Crystal, Space group, Case, Functional, Remark, Result
HgBe₃S₂Se₂, Pmm2, -, BLYP, -, theoretical electronic band gap 1.5 eV
Ta₃Mo₂Co, P4/mmm, -, GGA-PBEsol, -, stiffness matrix element C33 399.7 GPa; stiffness matrix element C44 50.16 GPa; Poisson's ratio (Hill) 0.365; polycrystalline longitudinal elastic wave velocity vl 4.887 km/s; shear sound speed (polycrystalline) 2.251 km/s; θD from the mean sound velocity 302.6 K
InB3P2Sb2, P3m1, -, r²SCAN, -, density ρ 5.181 g/cc; average nearest-neighbour interatomic distance 2.190 Å; a-axis lattice constant 3.672 Å; cell length c 12.43 Å; average distance from the B site to its 4 nearest neighbors 2.224 Å
YN (yttrium nitride), P6₃/mmc, shear strain of +1.5% between the [11̄00] and [112̄0] directions, PET-MAD-S 1.6 (machine-learned potential), -, strain energy per atom 0.217 meV/atom; τ_shear 0.303 GPa
MgHg2Zn3Se6, P3m1, -, N12-SX, -, theoretical smallest direct gap 1.136 eV
WRuIr₂, I4/mmm, -, LDA, -, volume per atom 14 Å^3/atom
TiTa₂W₃, Amm2, -, PBEsol+DMFT, -, largest long-lived d-shell local moment in the paramagnetic state 0.216 Bohr magnetons; largest instantaneous d-shell moment m_inst 1.615 Bohr magnetons; quasiparticle mass renormalisation 1.068
PbCaF₄, I4₁/amd, -, LDA, -, volume per atom 14 Å^3/atom
Cs₂CaMnBr₆, P3̄m1, -, GGA-PBEsol, -, formation energy -1.7 eV atom⁻¹
BaCaAuAs, F4̄3m, in the unit cell of BaCaAuSb, r2SCAN+D3(BJ), -, theoretical electronic band gap 0.7 eV
BaIr₂Ru, R3m, -, GGA-PBEsol, -, lowest optical phonon frequency at Γ (imaginary shown as negative) 44.21 1/cm
PtZnSi, F-43m, -, r2SCAN+rVV10, -, "density of states within about 0.2 eV of the Fermi energy 0.364 states/eV per atom; mean Fermi speed 10.74 10⁵ m/s; isotropically averaged Drude plasma energy 8.418 eV; product of resistivity and electron mean free path, averaged over directions 7.768 10⁻¹⁶ Ω m²"
PdAu7, Fm-3m, -, PET-OMAD-S (machine-learned potential), -, volume per atom 17 Å^3/atom
ZrTiTa2Si2, P4mm, -, PET-MAD-S 1.6 (machine-learned potential), -, volume per atom 17 Å^3/atom
orthorhombic tin monosulfide, Pnma, "-2.25% strain along [010], no Poisson relaxation", HSE, -, average nearest-neighbour interatomic distance 2.626 Å; min. S–1NN distance 2.626 Å; maximum distance from S to its first-shell neighbors 2.630 Å
LaMo₂Sn₂C, P4/mmm, -, LDA, doubtful: it includes the strain energy of another functional's geometry, formation energy -0.2 eV atom⁻¹